First-principles data

compound  system  theory  remark  gallium-71 quadrupolar coupling C_Q [MHz]
amorphous InGaZnO4  Ga atom (bonded to 4 O; 2.93 Å from the defect) at an O vacancy holding one H (charge -1; as H on metal; the missing O was bonded to 1 In, 1 Ga and 1 Zn; nearest metals Zn at 1.7 Å, In at 1.9 Å, Ga at 2.3 Å, Ga at 2.6 Å and Ga at 3.1 Å)  HSE06 on r2SCAN geometries  such values missed their lab check; a learned potential made the glass; it may ionize in a larger cell; metals trap two of the electrons, and in HSE06 such forms are almost never as stable as charge +1  -22.1